DFT results

Task: estimate the r2SCAN on r2SCAN+rVV10 geometries result for a freestanding (10-10)-oriented α-Al2O3 (corundum structure, R-3c) film 8 cation layers thick (bare slab, Miller indices for a 4.8 × 4.8 × 13.0 Å cell) (remark: not checked against measurements).
Answer: surface energy (mean of both faces) 2.39 J/m², energy relative to the bulk α (corundum, R-3c) phase 573.7 meV per cation and magnitude of the difference between its faces' vacuum levels 0.00 eV

Q: What does ωB97X-D3(BJ) give for gaseous Y(SH)3⁻ (doublet, anion of: tris(sulfanyl)yttrium)?
A: The Hirshfeld charge on the Y atom is 0.17 e, the least positive Hirshfeld charge on one sulfanyl ligand is -0.39 e, the most positive Hirshfeld charge on one sulfanyl ligand is -0.38 e, the Hirshfeld spin population on the Y atom is 0.86, the lowest Hirshfeld spin population on one sulfanyl ligand is 0.02 and the highest Hirshfeld spin population on one sulfanyl ligand is 0.06.

Task: estimate the rev-vdW-DF2 result for SOCl2 on bare CoSi2(111) terminated by a Si-Co-Si trilayer (coverage 0.91 per nm², reacted: split into SO (on Co and Si) and 2 × Cl (on Co and Si), 2 S-Cl bonds opened) (remark: not checked against measurements; other products may be lower).
Answer: reactive adsorption energy from the gas (negative if exothermic) -4.54 eV

Q: What does r2SCAN+rVV10 give for the reaction Nb-O + H2O → Nb-OH + H-O of one molecule with one Nb-O bond in Nb2O5 (amorphous) (at one 1.86 Å bond picked for a low transition state and for a low product, with the attacked Nb bonded to 5 O, and the leaving O to 2 Nb at an angle of 110° to the bond, in the product) (remark: a learned potential made the glass; other bonds change too; the attacked bond doesn't fully break)?
A: The distance from the attacked Nb to the leaving O is 2.10 Å, the distance from the attacked Nb to the molecule's O is 2.06 Å, the distance from the molecule's O to the transferred H is 3.43 Å and the distance from the leaving O to the transferred H is 0.97 Å.

Task: estimate the RPBE//r2SCAN+rVV10 result for the etch step (*Si)2(*SiCl)SiCl + MeOH(g) → (*Si)2(*SiCl)Si(OCH3) + HCl(g) (MeOH replacing Cl) on Cl-Si(100) surface (2×1, 1 Cl on each dimer atom) (simulation cell of 1.18 nm²) (remark: not checked against measurements).
Answer: adsorption energy before reaction (negative if bound) 0.07 eV, reaction energy (from the separated reactants to the separated products) 0.20 eV, reaction energy (from the separated reactants to the adsorbed products, before desorption) 1.07 eV and desorption energy of the gaseous product -0.88 eV

Q: What does HSE06 give for V(B) in BN (boron nitride) in F-43m, #216 (charge 0, spin 3/2, about Td symmetry, nucleus: B with 4 N at 1.56 Å, 2.88 Å from the atom with the most spin, mean of 12 alike) (remark: in a test radical the isotropic part was over 25% off the all-electron value)?
A: The isotropic ¹¹B hyperfine coupling a is -0.73 MHz and the axial ¹¹B hyperfine coupling b (A∥ = a + 2b) is 0.31 MHz.

Q: What does ωB97M-V//r2SCAN+rVV10 give for the reaction NH2* + CF3COOH → O2CCF3* + NH3 on amorphous Si3N4 with surface densities of 4.3 NH2 and 4.3 NH per nm² (A = 1.16 nm² per cell) (remark: r2SCAN+rVV10 missed its lab check on barriers; its edge-sharing tetrahedra may be unusually reactive; one patch of a glass that a learned potential made; the slab has a lower form)?
A: The activation barrier (from the adsorbed state) is 0.53 eV, the transition-state energy (relative to the separated reactants) is -0.39 eV and the largest barrier from a minimum on the path itself is 0.68 eV.

Q: What does r2SCAN give for V(Si)–F(C) in 4H-silicon carbide (hexagonal (h) C site and quasicubic (k) Si site, spin moment 0 μB (q = -1) and 1 μB (q = -2), metastable at q = -2) (remark: this method missed its lab check)?
A: The transition level above valence band (-1/-2) is 2.32 eV and the transition level below conduction band (-1/-2) is 0.29 eV.

Q: What does r2SCAN on r2SCAN+rVV10 geometries give for a surface O atom (bonded to H and Ga, and to Al of the adsorbate; donating an H bond to O; 0.2 Å below the adsorbate-free surface's top heavy atom) beside intact adsorbed AlEt3 on amorphous InGaZnO4 surface with OH at an areal density of 6.9 nm⁻² (coverage 0.86 × 10¹⁴ cm⁻²) (remark: one small patch, and a learned potential made the glass; the surface is metastable, as it has a lower form; at best metastable, as a reacted form is lower)?
A: The Bader charge of O (ground state) is -1.43 e and the Bader charge of O (with the core hole, counting its charge) is -0.91 e.

Task: estimate the rev-vdW-DF2 result for a 3-layer stack of MoSi2N4 in AbBcBbA BcCaCcB CaAbAaC stacking (atomic planes listed from the bottom, A/B/C for anions and a/b/c for cations) (remark: not checked against measurements).
Answer: lattice constant (fixed at the lone layer's) 2.903 Å, interlayer binding energy (per interface) 22.91 meV/Å², electrostatic potential step (vacuum above minus below) 271.8 mV and out-of-plane 2D polarization (positive upward) 2.407 pC/m

Q: What does r2SCAN-D4//PBE0-D3(BJ) give for the gas-phase reaction AlMe2(NSi2H6) → AlMe2 + NSi2H6 (NSi2H6: disilylamido) (remark: not checked against measurements)?
A: The bond dissociation enthalpy at 298 K is 454.3 kJ/mol.

Q: What does transition-state theory on CCSD(T)//PBE0-D3(BJ) give for the gas-phase reaction MoCl5 + NH3 → MoCl4(NH2) + HCl (remark: not checked against measurements; the barrier from the reactants' complex may be much higher)?
A: The log10 of the rate per molecule in s⁻¹ under 100 Pa of the co-reactant (200 °C) is 0.0, the log10 of the rate per molecule in s⁻¹ under 100 Pa of the co-reactant (300 °C) is 0.4 and the log10 of the rate per molecule in s⁻¹ under 100 Pa of the co-reactant (400 °C) is 0.8.

Task: estimate the rev-vdW-DF2 result for Rh(100) with subsurface interstitial C (C: 1.7 at./nm², strongest-binding site ≤ 2.15 Å deep).
Answer: height of C above the clean surface's top atoms -1.66 Å, distance from C to the nearest Rh 1.92 Å and Bader charge of C -0.47 e

Q: What does r2SCAN+rVV10//rev-vdW-DF2 give for CH3C(O)NC adsorbed on Ru(0001) (remark: the same calculation in rev-vdW-DF2 missed its lab check)?
A: The formation energy (against CH4(g), NH3(g), H2O(g) and H2(g)) is 3.32 eV.

Task: estimate the r2SCAN+rVV10 result for the reaction Si-H + CH3OH → Si-OCH3 + H2 of one molecule with one Si-H bond in hydrogenated amorphous silicon nitride (SiN:H) with 20% H (modelled as Si44N62H26) (at one 1.47 Å bond picked as typical, with the attacked Si bonded to H at 1.47, N at 1.69, N at 1.70 and N at 1.71 Å, and the leaving H to 1 Si, before the molecule comes) (remark: the glass is a bond-switching model).
Answer: Bader charge of the attacked Si 3.02 e and Bader charge of the leaving H -0.68 e

Q: What does r2SCAN on r2SCAN+rVV10 geometries give for the reaction Hf-O + H2 → Hf-H + H-O of one molecule with one Hf-O bond in HfSiO4 (amorphous) (single reaction site chosen for low ETS and low E_product, 1.94 Å bond, first shell of attacked Hf: 7 O, of leaving O: 2 Hf, θ(Hf–O–Hf) = 122°) (remark: not checked against measurements; a learned potential made the glass; other bonds change too; the search is unsure in glasses with a metal)?
A: The energy of the molecule beside the bond before it reacts (relative to the free gas and the empty glass) is 0.47 eV.